HfTiO4 (space group P2/c), (001) surface, 10.1 Å film by PBEsol => surface energy γ 1.18 J/m2